Simulation summary

We ran GGA-PBEsol on diffusion of the pair of substitutional B and a vacancy on Si sites along the Σ3 (111)[1-10] symmetric tilt grain boundary in fluorite NiSi2 (remark: not checked against measurements) and found that its segregation energy from the same defect in bulk NiSi2 (negative if bound) is 0.84 eV.